1. HfTi2W3N6 in P3m1: PET-OMat-S (machine-learned potential) elastic constant C44 207.3 GPa, Hill-averaged Poisson ratio 0.250, longitudinal sound velocity vl (polycrystalline) 6.762 km s⁻¹, transverse sound velocity vt of the polycrystalline aggregate 3.903 km s⁻¹, θD^el 592.3 K
2. wurtzite MgS in P63mc, +1.6% biaxial strain in the (0001) plane, other dimensions held: DFT-LDA computed Eg 2.98 eV
3. tetragonal CdSiSb₂ in P4/mmm, on the lattice of ZnSiSb2: r2SCAN meta-GGA (remark: doubtful) average band velocity magnitude at EF 10.27 10⁵ m/s
4. trigonal Rh₃Ru₇ in P3m1: DFT (PBE) computed Eg 0.00 eV
5. monoclinic AlGa₂BN₄ in Cm: PET-MAD-S 1.6 (machine-learned potential) lowest zone-center optical phonon frequency (negative if imaginary) 143.3 cm^-1
6. hexagonal Mo₂WC₃ in P-6m2, at 3 GPa: DFT-LDA average DOS within approximately ±0.2 eV of the Fermi level 0.191 states/eV per atom
7. wurtzite BeSe: revTPSS mean atomic volume 17.2 A^3/atom
8. tetragonal Ni₃Ru₃ZrSc in P-4m2, at 5 GPa: DFT (PBEsol) relative volume change -2.306 %
9. tetragonal Zr₂LaKO₆ in P4/mmm: SevenNet-0+D3(BJ) (machine-learned potential) (remark: without LO-TO splitting) highest-frequency Γ mode without LO–TO splitting 760 cm^-1
10. cubic ZrN: DFT (PBEsol) (remark: without LO-TO splitting) highest-frequency Γ mode without LO–TO splitting 501 cm^-1
11. tetragonal ordered Ga₀.₄Al₀.₆As in I-4m2, -0.8% biaxial strain in the (001) plane: revPBE+D3(BJ) CBM effective mass 0.12 m_0
12. tetragonal ZnAuLa₂ in P4/mmm: PET-OMat-S (machine-learned potential) formation enthalpy -0.56 eV per atom